compound & space group & system & functional & remark & result & experiment \\
\hline
AcI3 & P63/m & - & r2SCAN+D4 & doubtful & directional harmonic mean hole mass ⟨1/m$_h$*⟩⁻¹ 0.756 m₀ & - \\
S1 Se1 Te1 Zn3 & P3m1, No. 156 & ε$_{biax}$ = -1.5% in the (0001) plane & PBE+D3(BJ) & - & directional harmonic mean hole mass ⟨1/m$_h$*⟩⁻¹ 0.231 m₀; strain energy per atom 4.119 meV atom⁻¹; average in-plane stress (tensile positive) -1.900 GPa & - \\
AlB$_3$N$_4$ & P$\bar{4}$m2 & - & SCAN & - & directional harmonic mean hole mass ⟨1/m$_h$*⟩⁻¹ 0.831 m₀ & - \\
YSc$_3$Ga$_3$N$_7$ & R3m & - & DFT-PBEsol & - & directional harmonic mean hole mass ⟨1/m$_h$*⟩⁻¹ 0.610 m₀ & - \\
chalcopyrite ZnSiP2 & I-42d & - & DFT-PBE & - & directional harmonic mean hole mass ⟨1/m$_h$*⟩⁻¹ 0.266 m₀ & hole mass = 0.4 m_e (300 K, Hall effect) \\
BaAg$_2$SnS$_4$ & I222 & +1% (001) biaxial strain & WC & - & directional harmonic mean hole mass ⟨1/m$_h$*⟩⁻¹ 0.437 m₀ & - \\
ordered In$_{0.25}$Al$_{0.75}$P & R3m & -0.75% (10$\bar{1}$0) biaxial strain & DFT-PBE & - & directional harmonic mean hole mass ⟨1/m$_h$*⟩⁻¹ 0.357 m₀; strain energy per atom 1.216 meV atom⁻¹; average in-plane stress (tensile positive) -1.162 GPa & - \\
YScAlN$_3$ & Cm & - & DFT-PBEsol & - & directional harmonic mean hole mass ⟨1/m$_h$*⟩⁻¹ 0.402 m₀ & - \\
CaPbTi2O6 & P4mm & +2.4% uniaxial strain along [110] & DFT-PBEsol & - & directional harmonic mean hole mass ⟨1/m$_h$*⟩⁻¹ 0.904 m₀; strain energy per atom 4.510 meV atom⁻¹; σ (uniaxial, tension positive) 5.194 GPa & - \\
GaBP2 & R3m & - & WC & doubtful: the gap is so narrow that the bands may be inverted & directional harmonic mean hole mass ⟨1/m$_h$*⟩⁻¹ 0.258 m₀ & - \\
ZrSiO$_4$ & F$\bar{4}$3m & - & SCAN & doubtful & directional harmonic mean hole mass ⟨1/m$_h$*⟩⁻¹ 2.152 m₀ & - \\
Na$_3$WN$_3$ & Cc & +0.5% (010) biaxial strain & DFT-PBEsol & doubtful & directional harmonic mean hole mass ⟨1/m$_h$*⟩⁻¹ 3.155 m₀ & - \\